Calculated properties

compound  system  method  remark  quadrupole coupling C_Q of ¹⁷O [MHz]  field-gradient asymmetry η
amorphous InGaZnO4 (cooled at 3 K/ps)  O atom (bonded to 1 In, 1 Ga and 2 Zn; 2.90 Å from the defect) at interstitial H (charge -1; as a hydroxyl; nearest metals Ga at 2.4 Å, Ga at 2.5 Å, Zn at 2.5 Å, Ga at 2.6 Å and In at 2.7 Å)  r²SCAN  such values missed their lab check; a learned potential made the glass; metals trap two of the electrons, and in HSE06 such forms are almost never as stable as charge +1; includes a lasting rearrangement of the glass  -3.77  0.47